When the (100) surface of marcasite-type ruthenium diarsenide [Pnnm, #58] (8.1 Å film) is calculated with DFT-PBEsol, the mean distance to the nearest neighbour is 2.391 Å, the distance between the film's outermost nuclei is 7.306 Å and the shortest distance between two atoms is 2.361 Å.
We ran DFT-PBEsol on a (010) film of FeCoNi (about 9 Å thick (on the ordered crystal's own axes), with Ru for the outermost Fe) and found that its density of states within about 0.2 eV of the Fermi level is 1.378 states/eV per atom, its spin polarisation near the Fermi level is -35.99 % and its largest spin moment on one atom is 2.597 μB.
We ran SevenNet-0 (machine-learned potential) on a neutral niobium vacancy (site 2 of 2) in LaYNb2O8 [C2, #5] (24-atom cell, from the pure elements) and found that its formation energy is 12.4 eV.
When the (100) surface of hafnium germanate (HfGeO4) [I-4m2, #119] (3.8 Å film) is calculated with HSE06@PBE, the computed band gap is 5.0 eV.
When Ge5SiN8 [F-43m, #216] is calculated with HSE06@PBE, the computed widest gap near the Fermi level is 3.028 eV and the computed gap between filled and empty levels is 3.028 eV.
We ran DFT-PBE on a neutral gallium antisite on the copper site (site 1 of 3) in Cu2InGaO4 [P-6m2, #187] (48-atom cell) and found that its computed gap between filled and empty levels is 0.090 eV.
We ran MACE-MPA-0 (machine-learned potential) on AlIn3N4 [Pm-3m] and found that its volume is 12 Å³ per atom.
We ran DFT (LDA) on Hf2Te3S3 [Pm, #6] and found that its density of states within about 0.2 eV of the Fermi level is 0.167 states/eV per atom.